Calculated properties

| Compound | Symmetry | Functional | Result |
|---|---|---|---|
| Al2In3As3Sb2 | R3m | PET-OMat-S+D3(BJ) (machine-learned potential) | elastic stiffness coefficient c44 21.98 GPa; Poisson's ratio (Hill) 0.298; Vickers hardness predicted by an empirical model 3.760 GPa; vL (polycrystal) 4.156 km s⁻¹; polycrystalline shear wave velocity 2.228 km s⁻¹; Debye temperature from elastic constants 242.0 K |
| Ga4Te3Se | P3m1 | rVV10 | B0 27 GPa |